{"compound": "SnBi₂Sb₂Te₇", "space_group": "#156", "system": "(0001)-plane biaxial strain: +2.4%, cell clamped out of plane", "method": "PBE0@PBE", "remark": "doubtful: the step to a band edge, which was taken from another method's bands, may not hold here", "calculated direct band gap [eV]": 0.780}